compound & space group & system & method & remark & result \\
\hline
In$_3$AlAs$_3$Bi & R3m & - & HISS & - & computed band gap 0.0 eV \\
RbKBaSnI6 & R3 & - & DFT-HSE06 & - & bulk modulus 14 GPa \\
SnZrTiS$_6$ & Cm & +0.8% isotropic strain within the (001) plane & rVV10 & - & volume 23 Å³ per atom \\
Sr2AuZn & Amm2 & - & DFT-r2SCAN & - & density 5.994 g/cm³; mean distance to the nearest neighbour 2.992 Å; lattice constant a 4.520 Å; lattice constant b 4.567 Å; lattice constant c 11.75 Å; mean distance from the Au site to its 2 nearest neighbours 2.678 Å \\
AlInGa2P3As & Cm & - & DFT-r2SCAN & - & volume 22 Å³ per atom \\
LaRb$_3$Cl$_6$ & C2/m & - & SevenNet-0 (machine-learned potential) & - & bulk modulus 15 GPa \\
CsLiTeO4 & F-43m & - & AM05 & - & shear modulus (Hill average) 10.52 GPa; Young's modulus (Hill average) 28.19 GPa; elastic constant C11 35.38 GPa; elastic constant C12 26.41 GPa; elastic constant C44 18.38 GPa \\
WMo2Cr & F-43m & -1.5% biaxial strain in the (001) plane & MACE-MPA-0 (machine-learned potential) & - & lowest optical phonon at the zone centre (negative if imaginary) 179.8 cm⁻¹ \\
Cs$_5$HBr$_2$F$_2$ & C2/m & - & DD-RSH-CAM+SOC & - & computed band gap 6.1 eV \\
Sn2Si3C3 & Pm & -0.5% biaxial strain in the (100) plane & DFT-PBEsol & - & density of states within about 0.2 eV of the Fermi level 0.193 states/eV per atom; energy relative to the unstrained cell 0.491 meV/atom; mean in-plane stress, positive in tension -1.033 GPa \\
SnSc$_2$Se$_2$S$_2$ & Cm & - & DFT-PBEsol & - & computed band gap 0.1 eV \\
MgGeAs2O8 & C2/m & - & DFT-HSE06 & - & density 4.537 g/cm³; mean distance to the nearest neighbour 1.713 Å; lattice constant a 7.968 Å; lattice constant b 5.353 Å; lattice constant c 6.434 Å; β of the conventional cell 91.65 ° \\
CaSb$_2$ZrO$_6$ & R3 & - & TM & - & volume 16 Å³ per atom \\
In$_2$AuPd & P4/mmm & - & DFT-PBEsol & - & bulk modulus 115 GPa \\
Cu$_2$CaSiSe$_4$ & I-42m & constrained to the CaCu$_2$SiS$_4$ lattice & HSEsol & - & computed smallest direct gap 2.323 eV \\
W$_2$ZrTa$_3$ & P4/mmm & uniaxially strained by +1% along [001] & DFT-PBEsol & without LO-TO splitting & highest zone-center phonon 184 cm⁻¹ \\
In$_2$TlKCl$_4$ & P2/m & - & DFT-r2SCAN & doubtful & electron effective mass 0.39 electron masses \\
Hg$_2$ZnCdSeTe$_3$ & Cm & - & PET-OMAD-S (machine-learned potential) & - & bulk modulus 44 GPa \\
ThLi$_2$K$_2$O$_4$ & C2/m & -2.25% isotropic strain within the (001) plane & DFT-HSE06 & - & computed smallest direct gap 4.895 eV \\
W$_2$SO$_5$ & P4mm & +0.5% isotropic strain within the (110) plane & DFT-r2SCAN & - & computed band gap 0.9 eV \\
Ta$_2$V & I4/mmm & - & DFT (LDA) & - & density of states within about 0.2 eV of the Fermi level 1.460 states/eV per atom; mean Fermi velocity 4.152 10⁵ m/s \\
TaRh2 & Cmcm & -3.6% biaxial strain in the (010) plane & DFT-HSE06 & - & lowest optical phonon at the zone centre (negative if imaginary) 94.04 cm⁻¹ \\
AuZnSr$_3$Ba & Pmm2 & - & AM05 & doubtful: it includes the strain energy of another functional's geometry & formation energy -0.2 eV per atom \\
Ga$_3$Cd$_2$LiSc$_6$ & Immm & - & vdW-DF2 & doubtful: it includes the strain energy of another functional's geometry & energy of mixing from Sc2CdGa and Sc2LiGa in the Fm-3m structure -8.196 meV/atom \\